Calculated properties

Within r²SCAN+D3(BJ), TiHfPt2Se8 [P2/m] (remark: doubtful: the cell and its end members may not have kept one structure) is found to have a mixing enthalpy with respect to P2/m TiPt3Se8 and P2/m TiHf3Se8 of 55.83 meV per atom.